First-principles data

hexagonal La2O3 in P-3m1, Ti on La's site, in its lowest form at each charge / hybrid DFT (HSE06) (remark: the supercell may bias an open shell's anisotropy; not checked against measurements) / transition level above the valence band top at a hydrostatic volume change of -1.5% (+1/0): 4.044 eV / transition level above the valence band top at a hydrostatic volume change of +1.5% (+1/0): 4.120 eV / transition level above the valence band top at -2% biaxial strain in the (001) plane (+1/0): 4.103 eV / transition level above the valence band top at +2% biaxial strain in the (001) plane (+1/0): 3.993 eV / transition level above the valence band top at -1% strain under uniaxial stress along [100] in the most favourable orientation (+1/0): 4.048 eV / transition level above the valence band top at +1% strain under uniaxial stress along [100] in the most favourable orientation (+1/0): 4.056 eV
cubic diamond (carbon), monovacancy (Vac_C), most stable configuration of each charge state / hybrid DFT (HSE06) (remark: the spin is unsure) / transition level above the valence band top at a hydrostatic volume change of -1.5% (+1/0): 0.760 eV / transition level above the valence band top at a hydrostatic volume change of +1.5% (+1/0): 0.749 eV / transition level above the valence band top at -2% biaxial strain in the (001) plane in the most favourable orientation (+1/0): 0.602 eV / transition level above the valence band top at +2% biaxial strain in the (001) plane in the most favourable orientation (+1/0): 0.433 eV / transition level above the valence band top at -1% strain under uniaxial stress along [110] in the most favourable orientation (+1/0): 0.705 eV / transition level above the valence band top at +1% strain under uniaxial stress along [110] in the most favourable orientation (+1/0): 0.711 eV
baddeleyite-type hafnium(IV) oxide, oxygen vacancy defect adjacent to an oxygen vacancy defect (Vac_O–Vac_O), most stable configuration of each charge state / hybrid DFT (HSE06) (remark: the pair may not be bound; the supercell may bias an open shell's anisotropy; its two charges lie on unlike sites or axes; not checked against measurements) / transition level above the valence band top at a hydrostatic volume change of -1.5% (+3/+2): 3.450 eV / transition level above the valence band top at a hydrostatic volume change of +1.5% (+3/+2): 3.478 eV / transition level above the valence band top at -2% biaxial strain in the (001) plane (+3/+2): 3.573 eV / transition level above the valence band top at +2% biaxial strain in the (001) plane (+3/+2): 3.421 eV / transition level above the valence band top at -1% strain under uniaxial stress along [100] (+3/+2): 3.512 eV / transition level above the valence band top at +1% strain under uniaxial stress along [100] (+3/+2): 3.412 eV
4H-carborundum, phosphorus-for-carbon substitution adjacent to the nitrogen interstitial (P_C–N_i), most stable configuration of each charge state / hybrid DFT (HSE06) (remark: the pair may not be bound; its two charges lie on unlike sites or axes; not checked against measurements) / transition level above the valence band top at a hydrostatic volume change of -1.5% (+2/0): 0.945 eV / transition level above the valence band top at a hydrostatic volume change of +1.5% (+2/0): 0.873 eV / transition level above the valence band top at -2% biaxial strain in the (001) plane (+2/0): 0.813 eV / transition level above the valence band top at +2% biaxial strain in the (001) plane (+2/0): 0.794 eV / transition level above the valence band top at -1% strain under uniaxial stress along [100] in the most favourable orientation (+2/0): 0.824 eV / transition level above the valence band top at +1% strain under uniaxial stress along [100] in the most favourable orientation (+2/0): 0.860 eV
diamond cubic Si in Fd-3m, B on Si's site next to interstitial Mn, in its lowest form at each charge / hybrid DFT (HSE06) / transition level above the valence band top at a hydrostatic volume change of -1.5% (+1/0): 0.732 eV / transition level above the valence band top at a hydrostatic volume change of +1.5% (+1/0): 0.799 eV / transition level above the valence band top at -2% biaxial strain in the (001) plane in the most favourable orientation (+1/0): 0.584 eV / transition level above the valence band top at +2% biaxial strain in the (001) plane in the most favourable orientation (+1/0): 0.620 eV / transition level above the valence band top at -1% strain under uniaxial stress along [110] in the most favourable orientation (+1/0): 0.676 eV / transition level above the valence band top at +1% strain under uniaxial stress along [110] in the most favourable orientation (+1/0): 0.732 eV
β-gallium sesquioxide, chlorine-for-oxygen substitution adjacent to a nitrogen-for-oxygen substitution (Cl_O–N_O), most stable configuration of each charge state / hybrid DFT (HSE06) (remark: the supercell may bias an open shell's anisotropy; its two charges lie on unlike sites or axes; not checked against measurements) / transition level above the valence band top at a hydrostatic volume change of -1.5% (+1/0): 1.856 eV / transition level above the valence band top at a hydrostatic volume change of +1.5% (+1/0): 1.841 eV / transition level above the valence band top at -2% biaxial strain in the (001) plane (+1/0): 1.832 eV / transition level above the valence band top at +2% biaxial strain in the (001) plane (+1/0): 1.795 eV / transition level above the valence band top at -1% strain under uniaxial stress along [100] (+1/0): 1.862 eV / transition level above the valence band top at +1% strain under uniaxial stress along [100] (+1/0): 1.830 eV
sapphire (aluminum(III) oxide), silver-for-aluminum substitution (Ag_Al), most stable configuration of each charge state / hybrid DFT (HSE06) (remark: the supercell may bias an open shell's anisotropy; not checked against measurements) / transition level above the valence band top at a hydrostatic volume change of -1.5% (0/-1): 2.976 eV / transition level above the valence band top at a hydrostatic volume change of +1.5% (0/-1): 2.850 eV / transition level above the valence band top at -2% biaxial strain in the (001) plane (0/-1): 3.022 eV / transition level above the valence band top at +2% biaxial strain in the (001) plane (0/-1): 2.593 eV / transition level above the valence band top at -1% strain under uniaxial stress along [100] in the most favourable orientation (0/-1): 2.900 eV / transition level above the valence band top at +1% strain under uniaxial stress along [100] in the most favourable orientation (0/-1): 2.824 eV
gallium mononitride, lithium-for-gallium substitution adjacent to the fluorine interstitial (Li_Ga–F_i), most stable configuration of each charge state / hybrid DFT (HSE06) (remark: not checked against measurements) / transition level above the valence band top at a hydrostatic volume change of -1.5% (-1/-2): 2.185 eV / transition level above the valence band top at a hydrostatic volume change of +1.5% (-1/-2): 2.133 eV / transition level above the valence band top at -2% biaxial strain in the (001) plane (-1/-2): 2.256 eV / transition level above the valence band top at +2% biaxial strain in the (001) plane (-1/-2): 1.918 eV / transition level above the valence band top at -1% strain under uniaxial stress along [100] in the most favourable orientation (-1/-2): 2.142 eV / transition level above the valence band top at +1% strain under uniaxial stress along [100] in the most favourable orientation (-1/-2): 2.098 eV
monoclinic zirconium(IV) oxide in P21/c, #14, germanium-for-zirconium substitution (Ge_Zr), most stable configuration of each charge state / hybrid DFT (HSE06) (remark: not checked against measurements) / transition level above the valence band top at a hydrostatic volume change of -1.5% (0/-2): 3.937 eV / transition level above the valence band top at a hydrostatic volume change of +1.5% (0/-2): 3.702 eV / transition level above the valence band top at -2% biaxial strain in the (001) plane (0/-2): 4.224 eV / transition level above the valence band top at +2% biaxial strain in the (001) plane (0/-2): 3.485 eV / transition level above the valence band top at -1% strain under uniaxial stress along [100] (0/-2): 3.889 eV / transition level above the valence band top at +1% strain under uniaxial stress along [100] (0/-2): 3.725 eV
aluminium nitride, carbon-for-nitrogen substitution adjacent to the hydrogen interstitial (C_N–H_i), most stable configuration of each charge state / hybrid DFT (HSE06) (remark: not checked against measurements) / transition level above the valence band top at a hydrostatic volume change of -1.5% (+1/0): 0.484 eV / transition level above the valence band top at a hydrostatic volume change of +1.5% (+1/0): 0.515 eV / transition level above the valence band top at -2% biaxial strain in the (001) plane (+1/0): 0.516 eV / transition level above the valence band top at +2% biaxial strain in the (001) plane (+1/0): 0.474 eV / transition level above the valence band top at -1% strain under uniaxial stress along [100] in the most favourable orientation (+1/0): 0.510 eV / transition level above the valence band top at +1% strain under uniaxial stress along [100] in the most favourable orientation (+1/0): 0.496 eV
HfZrO4 in Pc, Mg on Hf's site next to N on O's site, an ordered alloy, in its lowest form at each charge / hybrid DFT (HSE06) (remark: the supercell may bias an open shell's anisotropy; not checked against measurements) / transition level above the valence band top at a hydrostatic volume change of -1.5% (+3/+2): 1.278 eV / transition level above the valence band top at a hydrostatic volume change of +1.5% (+3/+2): 1.423 eV / transition level above the valence band top at -2% biaxial strain in the (001) plane (+3/+2): 1.242 eV / transition level above the valence band top at +2% biaxial strain in the (001) plane (+3/+2): 1.452 eV / transition level above the valence band top at -1% strain under uniaxial stress along [100] (+3/+2): 1.302 eV / transition level above the valence band top at +1% strain under uniaxial stress along [100] (+3/+2): 1.396 eV
zinc-blende SiGe, copper-for-silicon substitution (Cu_Si), atomically ordered alloy, global-minimum geometry for each charge state q / hybrid DFT (HSE06) (remark: the spin is unsure; not checked against measurements) / transition level above the valence band top at a hydrostatic volume change of -1.5% (-1/-2): 0.727 eV / transition level above the valence band top at a hydrostatic volume change of +1.5% (-1/-2): 0.701 eV / transition level above the valence band top at -2% biaxial strain in the (001) plane in the most favourable orientation (-1/-2): 0.713 eV / transition level above the valence band top at +2% biaxial strain in the (001) plane in the most favourable orientation (-1/-2): 0.638 eV / transition level above the valence band top at +1% strain under uniaxial stress along [110] in the most favourable orientation (-1/-2): 0.697 eV
wurtzite ZnO in P63mc, F on O's site next to N on O's site, in its lowest form at each charge / hybrid DFT (HSE06) (remark: its two charges lie on unlike sites or axes; not checked against measurements) / transition level above the valence band top at a hydrostatic volume change of -1.5% (+1/0): 0.971 eV / transition level above the valence band top at a hydrostatic volume change of +1.5% (+1/0): 1.007 eV / transition level above the valence band top at -2% biaxial strain in the (001) plane (+1/0): 0.989 eV / transition level above the valence band top at +2% biaxial strain in the (001) plane (+1/0): 1.003 eV / transition level above the valence band top at -1% strain under uniaxial stress along [100] in the most favourable orientation (+1/0): 0.999 eV / transition level above the valence band top at +1% strain under uniaxial stress along [100] in the most favourable orientation (+1/0): 0.991 eV
magnesium monoxide, lithium-for-magnesium substitution adjacent to an oxygen vacancy defect (Li_Mg–Vac_O), most stable configuration of each charge state / hybrid DFT (HSE06) (remark: the supercell may bias an open shell's anisotropy; not checked against measurements) / transition level above the valence band top at a hydrostatic volume change of -1.5% (0/-1): 4.471 eV / transition level above the valence band top at a hydrostatic volume change of +1.5% (0/-1): 4.423 eV / transition level above the valence band top at -2% biaxial strain in the (001) plane in the most favourable orientation (0/-1): 4.441 eV / transition level above the valence band top at +2% biaxial strain in the (001) plane in the most favourable orientation (0/-1): 4.386 eV / transition level above the valence band top at -1% strain under uniaxial stress along [110] in the most favourable orientation (0/-1): 4.427 eV / transition level above the valence band top at +1% strain under uniaxial stress along [110] in the most favourable orientation (0/-1): 4.396 eV
β-trisilicon tetranitride, oxygen-for-nitrogen substitution (O_N), most stable configuration of each charge state / hybrid DFT (HSE06) (remark: a doubtful state; not checked against measurements) / transition level above the valence band top at a hydrostatic volume change of -1.5% (+1/-1): 3.982 eV / transition level above the valence band top at a hydrostatic volume change of +1.5% (+1/-1): 3.912 eV / transition level above the valence band top at -2% biaxial strain in the (001) plane (+1/-1): 4.069 eV / transition level above the valence band top at +2% biaxial strain in the (001) plane (+1/-1): 3.778 eV / transition level above the valence band top at -1% strain under uniaxial stress along [100] in the most favourable orientation (+1/-1): 3.936 eV / transition level above the valence band top at +1% strain under uniaxial stress along [100] in the most favourable orientation (+1/-1): 3.910 eV
zinc-blende InP in F-43m, Si on P's site, in its lowest form at each charge / hybrid DFT (HSE06) / transition level above the valence band top at a hydrostatic volume change of -1.5% (0/-1): 0.170 eV / transition level above the valence band top at a hydrostatic volume change of +1.5% (0/-1): 0.178 eV / transition level above the valence band top at -2% biaxial strain in the (001) plane in the most favourable orientation (0/-1): 0.159 eV / transition level above the valence band top at +2% biaxial strain in the (001) plane in the most favourable orientation (0/-1): 0.118 eV / transition level above the valence band top at -1% strain under uniaxial stress along [110] in the most favourable orientation (0/-1): 0.162 eV / transition level above the valence band top at +1% strain under uniaxial stress along [110] in the most favourable orientation (0/-1): 0.160 eV